1. Hg2Zn4Se3Te3 (P3m1), +4.5% shear strain between [11-20] and [0001]: DFT-PBEsol (remark: without LO-TO splitting) highest-frequency Γ mode without LO–TO splitting 227 1/cm
2. Sn3Hf3N8 (#166): DFT-PBE cell volume per atom 13.6 Å³ per atom
3. scandium monoselenide (#164), ε_biax = -2% in the (0001) plane: PBE+D3(BJ) lattice parameter a 3.683 Å, lattice parameter c 21.61 Å, density ρ 4.863 g/cm^3, average nearest-neighbour interatomic distance 2.640 Å, shortest Se–neighbor distance in the first coordination shell 2.574 Å, longest Se bond length in the first coordination shell 2.777 Å
4. ZrHfYLiO6 (#82): DFT-PBE cell volume per atom 13.0 Å³ per atom
5. VCuOTe (#129), ε_biax = +1% in the (001) plane: DFT-PBE near-Fermi-level density of states (DOS, window half-width ≈ 0.2 eV) 0.510 states/eV per atom, spin polarization around the Fermi energy 73.06 %, largest atomic spin magnetic moment 1.837 μB
6. HgMn4O8 (#12): MACE-MPA-0 (machine-learned potential) (remark: doubtful) K0 51 GPa
7. niobium oxide arsenate (#129): RPBE (remark: doubtful) harmonic mean of the directional hole effective masses 2.122 m₀
8. HgLu (#221), constrained to the LuAu lattice: vdW-DF-cx Hill-averaged Poisson ratio 0.352, polycrystalline longitudinal elastic wave velocity vl 3.609 km/s, transverse wave speed cT in a polycrystalline solid 1.726 km/s, Debye temperature from elastic wave velocities 209.3 K
9. κ-carbide AlFe3C: DFT (LDA) (remark: doubtful) cell volume per atom 9.8 Å³ per atom
10. Mg2SO (#123), ε_biax = +1% in the (001) plane: PET-MAD-S 1.6+D3(BJ) (machine-learned potential) strain energy 1.850 meV per atom, half-trace of the in-plane stress tensor (compression negative) 2.148 GPa
11. Ga2PdLa (#65), at p = 9 GPa: rev-vdW-DF2 cell volume per atom 19.8 Å³ per atom
12. V2LuYO8 (#119), ε_biax = +2% in the (001) plane: revPBE calculated minimum vertical band gap 2.949 eV
13. Sn2InAu2Ag3 (#6), -2.4% strain along [001], no Poisson relaxation: DFT-PBEsol calculated energy band gap 0.00 eV
14. 2H-aluminum nitride: DFT (LDA) electron effective mass 0.31 m₀
15. AlGa3Bi4 (P-43m): DFT-PBEsol density ρ 6.994 g/cm^3, average nearest-neighbour interatomic distance 2.743 Å, lattice parameter a 6.337 Å, mean distance d_avg of the 4 nearest atoms from the Bi site 2.744 Å
16. LaSbO4 (Cmc21): SevenNet-0 (machine-learned potential) enthalpy of formation -2.39 eV per atom